Simulation summary

Within DFT-r2SCAN, the (0001) surface of DyZn5 in P6/mmm is found to have a surface energy of 1.3 J/m2.
Zr₅AlPb₃ in P6₃/mcm was studied in r2SCAN, intrinsic part, bands filled at 300 K, where its spin Hall conductivity in r2SCAN with the spin along its own flow equals 271 ħ/e S/cm and its spin Hall conductivity in r2SCAN equals -205 ħ/e S/cm.
Ca₂Cu(PO₄)₂ in P-1 was studied in r2SCAN+U (remark: without scattering by spins), where its lattice thermal conductivity along a at 300 K by the Boltzmann equation in r2SCAN+U equals 1.50 W/(m K), its lattice thermal conductivity along b at 300 K by the Boltzmann equation in r2SCAN+U equals 1.91 W/(m K), its lattice thermal conductivity along c at 300 K by the Boltzmann equation in r2SCAN+U equals 1.30 W/(m K), its lattice thermal conductivity in its best direction at 300 K by the Boltzmann equation in r2SCAN+U equals 1.95 W/(m K) and its mean lattice thermal conductivity with one isotope of each element at 300 K by the Boltzmann equation in r2SCAN+U equals 1.60 W/(m K).
SrPd₂Bi₂ in P2₁/m was studied in r2SCAN+rVV10, where its spin polarisation of the current, negative for the minority spin equals 0.00 %, its root-mean-square Fermi velocity equals 5.93 10⁵ m/s, its lowest plasma frequency of any direction equals 2.85 eV, its resistivity times mean free path equals 19.9 10⁻¹⁶ Ω m², its resistivity times mean free path, along the best axis equals 16.0 10⁻¹⁶ Ω m² and its resistivity times mean free path, along the worst axis equals 35.5 10⁻¹⁶ Ω m².
Na₅Bi₂ in Ibam was studied in DFT-r2SCAN, where its volume equals 30 Å³/atom.
Within r2SCAN+rVV10, Cd2GeSiAs4 in I-4 is found to have a lattice thermal conductivity along a at 300 K by the Boltzmann equation in r2SCAN of 7.11 W/(m K), a lattice thermal conductivity along b at 300 K by the Boltzmann equation in r2SCAN of 7.11 W/(m K), a lattice thermal conductivity along c at 300 K by the Boltzmann equation in r2SCAN of 6.37 W/(m K), a free path beyond which half of the heat is carried at 300 K by the Boltzmann equation in r2SCAN of 210.9 nm, a mean lattice thermal conductivity with one isotope of each element at 300 K by the Boltzmann equation in r2SCAN of 6.95 W/(m K) and a share of the heat-carrying phonons' scattering that is by four-phonon collisions at 300 K by the Boltzmann equation in r2SCAN of 15.0 %.
Within harmonic phonons (r2SCAN, with PBEsol+U's Born charges), K₃LiIrO₄ in C2/c is found to have a lowest optical phonon at Γ (negative if imaginary) by r2SCAN of 61 cm⁻¹, a highest phonon at Γ without the LO shift by r2SCAN of 711 cm⁻¹, a lowest phonon among the waves that double the cell (negative if imaginary) by r2SCAN of 27 cm⁻¹, a most imaginary phonon (negative, or 0 if there is none) by r2SCAN of 0 cm⁻¹, a top of the phonon spectrum by r2SCAN of 716 cm⁻¹ and a mean phonon frequency by r2SCAN of 285 cm⁻¹.
The (0001) surface of Hf2Te3 in R-3 was studied in DFT-r2SCAN, where its work function equals 3.5 eV.
Within DFT-r2SCAN, V5Cr in Cmmm is found to have a net magnetic moment of 0.2 μB/atom.
Y2Ir3Si in R-3m was studied in DFT-r2SCAN, where its density equals 12.49 g/cm³, its energy above competing phases equals 24 meV/atom, its cohesive energy equals 6.71 eV/atom and its states at Fermi level equals 0.57 per eV per atom.
Within DFT-HSE06, RbCuHfTe₃ in Cmcm is found to have a net magnetic moment of 0.0 μB/atom.
MgGa₂N₂ in R-3m was studied in AMSET without the carriers' screening of phonons (r2SCAN's bands fitted to HSE06's, with spin-orbit coupling), where its mobility of holes at 300 K by AMSET equals 130 cm²/(V s), its peak power factor with holes at 300 K by AMSET equals 16.8 μW/(cm K²), its Seebeck coefficient with 10¹⁹ holes per cm³ at 300 K by AMSET equals 358 μV/K, its peak figure of merit with holes at 300 K for an assumed lattice equals 0.46, its mobility of holes at 300 K by AMSET along the second-best axis equals 9 cm²/(V s) and its rate at which polar phonons scatter holes in the pure crystal at 300 K equals 16.9 per ps.
Within Boltzmann equation in r2SCAN, Lu2WO6 in P2/c is found to have a share of the lattice thermal conductivity that is tunnelling between modes at 300 K by the Boltzmann equation in r2SCAN of 9.65 %, a ratio of the best direction's lattice thermal conductivity to the worst's at 300 K by the Boltzmann equation in r2SCAN of 1.30, a lattice thermal conductivity in its worst direction at 300 K by the Boltzmann equation in r2SCAN of 4.38 W/(m K), a mean width of the phonons, as a share of their frequency, in r2SCAN at 300 K of 2.0 % and a mean lattice thermal conductivity in r2SCAN at 300 K of 5.1 W/(m K).
Within r2SCANh, Zn₂GaO₂N in Cmc2₁ is found to have a formation energy of -1.3 eV/atom.
Within DFT-r2SCAN, Y₅N in R-3m is found to have a net magnetic moment of 0.1 μB/atom.
Within r2SCAN, with independent particles, Mn₂CoSn₃ in Cmmm is found to have a film's extinction coefficient k at 365 nm of 2.17 and a film's refractive index n at 365 nm of 2.30.